First-principles data

Compound	Space group	Functional	Density [g/cm³]	Energy above competing phases [meV/atom]	Cohesive energy [eV/atom]
In4HfSe8	R3m	r2SCAN+rVV10	6.12	24	3.84